| crystal | case | method | remark | log10 of the rate of crossing the barrier in s⁻¹ (from the gas at 1 Torr, per free site, 300 °C) | log10 of the rate of crossing the barrier in s⁻¹ (from the gas at 1 Torr, per free site, 400 °C) | log10 of the rate constant of crossing the barrier in s⁻¹ (from the adsorbed state, 100 °C) | log10 of the rate constant of crossing the barrier in s⁻¹ (from the adsorbed state, 200 °C) | log10 of the rate constant of crossing the barrier in s⁻¹ (from the adsorbed state, 300 °C) | log10 of the rate constant of crossing the barrier in s⁻¹ (from the adsorbed state, 400 °C) |
|---|---|---|---|---|---|---|---|---|---|
| α-cristobalite SiO2(101) surface with 4.9 single silanol groups/nm² | reaction B-O-H* + AlMe3 → B-O-AlMe2* + CH4 (next cycle's ligand exchange; following O-H* + BCl3 → O-BCl2* + HCl and then O-BCl2* + H2O → O-BCl(OH)* + HCl and then O-BCl(OH)* + H2O → O-B(OH)2* + HCl; the grafted B is bonded to one O of the surface), simulation cell of area 1.63 nm² | transition-state theory on rev-vdW-DF2//r²SCAN+rVV10 | r2SCAN+rVV10 missed its lab check on barriers | 4.4 | 3.8 | 7.8 | 9.0 | 9.7 | 10.2 |